Simulation summary

[r2SCAN+rVV10] Ca(OH)Br (C2/m, #12): hole mass (along b) = 0.62 m_e, hole mass (at 8° from [101]) = 3.0 m_e, hole mass (at 20° from [10−1]) = 12 m_e
[r2SCAN+rVV10] Mg5MnSb4 (P3m1, #156): electrons per atom (filled shells, Mn 3d) = 5.4, band centre from the valence band top (filled shells, Mn 3d) = -3.46 eV, electrons per atom (filled shells, Sb 5s) = 1.8, band centre from the valence band top (filled shells, Sb 5s) = -9.34 eV, electrons per atom (filled shells, Sb 5p) = 4.8, band centre from the valence band top (filled shells, Sb 5p) = -2.40 eV
[DFT-r2SCAN] TiNbSn (Cmcm): states at Fermi level with spin-orbit coupling = 0.50 per eV per atom
[DFT-r2SCAN] Y2Pd3ZnGa4 (P-4m2): elastic constant (C11) = 120 GPa, elastic constant (C12) = 101 GPa, elastic constant (C13) = 104 GPa, elastic constant (C33) = 148 GPa, elastic constant (C44) = 39.1 GPa, elastic constant (C66) = 29.8 GPa
[r2SCAN+rVV10 shifted to the HSE06 gap] C20H17GeN (P-1): onset of direct absorption at 1 per μm = 4.99 eV, calculated onset above band gap = 0.05 eV, onset of direct absorption at 10 per μm = 5.36 eV, direct absorption at 589 nm = 0.00 per μm, efficiency of an ideal solar cell 0.5 μm thick by direct absorption = 0.0 %
[DFT-r2SCAN] KLi3PbO4 (P-1, #2): mean Bader basin volume (K) = 17.9 Å³, mean Bader basin volume (Li) = 3.0 Å³, mean Bader basin volume (Pb) = 16.3 Å³, mean Bader basin volume (O) = 16.8 Å³
[DFT-HSE06] rock-salt-derived Mg2NbN3 (C2/m, #12): calculated band gap = 1.78 eV
[DFT-r2SCAN] Ti8WSb2 (Immm, #71): field gradient Vzz (W) = -30.2 ×10²¹ V/m², field gradient's asymmetry (W) = 0.07, field gradient Vzz (Sb) = 5.07 ×10²¹ V/m², field gradient's asymmetry (Sb) = 0.95, quadrupole coupling size (Sb) = 66.5 MHz, highest NQR line (Sb) = 17.7 MHz
[DFT-r2SCAN] TiTa5Nb4 (P4/mmm, #123): elastic constant (C11) = 250 GPa, elastic constant (C12) = 143 GPa, elastic constant (C13) = 140 GPa, elastic constant (C33) = 249 GPa, elastic constant (C44) = 42.7 GPa, elastic constant (C66) = 47.5 GPa
[DFT-r2SCAN] Sr2RhAg (Amm2, #38): permittivity at 633 nm (ε1) = -2.0, permittivity at 633 nm (ε2) = 16
[DFT-r2SCAN] ZrTiW (Imma, #74): mean Bader basin volume (Zr) = 16.8 Å³, mean Bader basin volume (Ti) = 13.1 Å³, mean Bader basin volume (W) = 25.9 Å³
[r2SCAN+rVV10] In4Se3 (Pnnm): elastic constant (C11) = 66.4 GPa, elastic constant (C12) = 19.0 GPa, elastic constant (C13) = 20.8 GPa, elastic constant (C22) = 39.7 GPa, elastic constant (C23) = 31.4 GPa, elastic constant (C33) = 67.9 GPa
[DFT-r2SCAN] Y3Al2 (P4/mbm, #127): plasma frequency = 2.32 eV, rms Fermi velocity = 2.68 ×10⁵ m/s, resistivity times mean free path = 26.5 ×10⁻¹⁶ Ω m², lowest plasma frequency = 2.11 eV, highest plasma frequency = 2.69 eV, resistivity times mean free path along best axis = 18.9 ×10⁻¹⁶ Ω m²
[r2SCAN+U] CaPu(PO4)2 (C2/m, #12): field gradient Vzz (Ca) = -4.68 ×10²¹ V/m², field gradient's asymmetry (Ca) = 0.57, quadrupole coupling size (Ca) = 4.61 MHz, highest NQR line (Ca) = 0.955 MHz, field gradient Vzz (P) = -3.36 ×10²¹ V/m², field gradient's asymmetry (P) = 0.36
[DFT-r2SCAN] Mn2CoPd (P4/mmm, #123): quadrupole coupling size (Co) = 22.5 MHz, highest NQR line (Co) = 4.83 MHz, field gradient Vzz (Pd) = -3.95 ×10²¹ V/m², field gradient's asymmetry (Pd) = 0.00, quadrupole coupling size (Pd) = 63.0 MHz, highest NQR line (Pd) = 18.9 MHz
[DFT-r2SCAN] YNiIn4 (Cmcm, #63): plasma frequency = 4.24 eV, rms Fermi velocity = 6.77 ×10⁵ m/s, resistivity times mean free path = 20.2 ×10⁻¹⁶ Ω m², lowest plasma frequency = 3.21 eV, highest plasma frequency = 5.03 eV, resistivity times mean free path along best axis = 14.9 ×10⁻¹⁶ Ω m²